First-principles data

tetragonal InAlAs₂ (P4̄m2); HSE06; theoretical smallest direct gap: 0.83 eV; theoretical band-gap energy (incl. SOC): 0.72 eV
(101)-oriented tetragonal Ca₃Ga₂Te₂O₁₂ surface (I4̄2d); r2SCAN (remark: may be polar); surface energy per unit area: 1.16 J m⁻²